First-principles data

Q: What does r²SCAN+rVV10 give for Al3Se6Y (C2/c)?
A: The calculated band gap is 2.35 eV.

Q: What does r²SCAN+rVV10 give for AsFTi2 (Pc)?
A: The calculated band gap is 0.00 eV.

Q: What does hybrid DFT (HSE06) give for Ba2BiCoO6 (I4/mmm)?
A: The calculated band gap is 1.31 eV.

Task: estimate the DFT (r2SCAN) result for Co3Fe3Ga2 (Amm2).
Answer: calculated band gap 0.00 eV